Crystal, System, Functional, Remark, Shortest pseudocubic lattice parameter [angstrom], Intermediate pseudocubic lattice constant [angstrom], Longest pseudocubic lattice parameter [angstrom]
polar orthorhombic (Pca21) HfO2 with Sc on 6.25% of the cation sites and compensating vacancies on 1.56% of the O sites, "clamped to the polar phase's (111) plane at +2% biaxial strain, in its own lowest orientation, one quasi-random Hf30Sc2O63 cell", r2SCAN+rVV10, not checked against measurements, 5.056, 5.094, 5.269